| Crystal | Symmetry | Case | Method | Remark | Surface energy [J/m2] | observed |
|---|---|---|---|---|---|---|
| Sc5SiSe5(20-1) surface | C2/m, monoclinic | - | r2SCAN | - | 0.62 | - |
| Y2Cu17 | R-3m | (10-10) surface | r2SCAN | - | 1.59 | - |
| magnesium orthogermanate(211) surface | Fd-3m, cubic | - | r2SCAN+rVV10 | - | 2.12 | - |
| Ba3BiO(211) surface | Pm-3m, cubic | - | r2SCAN+rVV10 | - | 0.49 | - |
| HfTiB4 | P6/mmm | (11-24) surface | r2SCAN | - | 3.28 | - |
| B2 TiRu | Pm-3m | (111) surface | r2SCAN | - | 3.10 | - |
| CaBi2(101) surface | Cmcm, orthorhombic | - | r2SCAN+rVV10 | - | 0.66 | - |
| barium tetratitanate(001) surface | Pmmn, orthorhombic | - | r2SCAN+rVV10 | - | 0.78 | - |
| Ta8Zn(301) surface | I4/mmm, tetragonal | - | r2SCAN+rVV10 | - | 2.83 | - |
| titanium dioxide-II(010) surface | Pbcn, orthorhombic | - | r2SCAN | - | 1.11 | TiO2 (rutile, P42/mnm): mean surface energy 2.2 J/m² (surface enthalpy) |
| RhZn8Si7Sb16 | I-4 | (103) surface | PBEsol | - | 0.62 | - |
| CdZn15Be16Te32(312) surface | I-4m2, tetragonal | - | r2SCAN | may be polar | 0.58 | - |
| Pd16B3(20-1) surface | C2/c, monoclinic | - | r2SCAN | - | 1.71 | - |
| Ni2CuIn(111) surface | Fm-3m, cubic | without spin polarization | r2SCAN | - | 1.75 | - |
| Fe3Co4Al | Im-3m | (211) surface | r2SCAN | - | 2.90 | - |
| Ti2VO4(210) surface | Fdd2, orthorhombic | - | r2SCAN | - | 1.54 | - |
| Y5Sn3(0001) surface | P63/mcm, hexagonal | - | r2SCAN | - | 1.04 | - |
| Li2BaSrH6(110) surface | P4/mmm, tetragonal | - | r2SCAN | may be polar | 1.52 | - |
| Mg3Al2Ge3(111) surface | Pnma, orthorhombic | - | r2SCAN | - | 0.76 | - |
| MgPdAl(011) surface | Imma, orthorhombic | - | r2SCAN | - | 1.42 | - |
| Ba8ScRh7F40 | P-1 | (1-10) surface | r2SCAN | - | 0.22 | - |
| Zr2TiN3(010) surface | Immm, orthorhombic | - | r2SCAN | - | 1.50 | - |
| Zr2Mn3Ni(10-14) surface | R-3m, rhombohedral | - | r2SCAN | - | 2.10 | - |
| Fe5Sn(201) surface | C2/m, monoclinic | - | r2SCAN | - | 1.88 | - |
| ZrCo4Al(110) surface | F-43m, cubic | - | r2SCAN | - | 2.26 | - |
| Zr2PtSi2(10-1) surface | C2/m, monoclinic | - | r2SCAN | - | 2.03 | - |
| pyrochlore lanthanum dititanate(331) surface | Fd-3m, cubic | - | r2SCAN+rVV10 | - | 1.22 | - |
| NaLi3GeO4(211) surface | I4/m, tetragonal | - | r2SCAN | - | 0.91 | - |
| SbTe5(10-1) surface | P2/m, monoclinic | - | r2SCAN+rVV10 | perhaps lowered by a distortion | 0.43 | - |
| LiCuIn4(101) surface | I422, tetragonal | - | r2SCAN | - | 0.52 | - |
| TaBe3(01-12) surface | R-3m, rhombohedral | - | r2SCAN | - | 2.93 | - |
| Sr8BiAl11O24Se2 | P-4 | (112) surface | r2SCAN | - | 1.06 | - |